{"compound": "TiNiAl₆", "space_group": "C2/m", "system": "C2/m-ordered, unlike-pair fraction 83%", "method": "DFT-HSE06", "remark": "doubtful: it includes the strain energy of another functional's geometry", "relative energy vs. the C2/m ordering with 50% heteroatomic pairs [meV per atom]": 3.841}
{"compound": "Rh₆PdCu", "space_group": "C2/m", "system": "C2/m-ordered, unlike-pair fraction 83%", "method": "DFT-HSE06", "remark": "doubtful: it includes the strain energy of another functional's geometry", "relative energy vs. the C2/m ordering with 50% heteroatomic pairs [meV per atom]": -4.526}
{"compound": "HfPdAu6", "space_group": "C2", "method": "MS1", "remark": "doubtful: it includes the strain energy of another functional's geometry", "relative energy vs. the C2/m ordering with 50% heteroatomic pairs [meV per atom]": 6.799}
{"compound": "Hf₃CN₂", "space_group": "C2/m", "system": "C2/m-ordered, unlike-pair fraction 44%", "method": "TPSS", "remark": "doubtful: it includes the strain energy of another functional's geometry", "relative energy vs. the C2/m ordering with 50% heteroatomic pairs [meV per atom]": -0.737}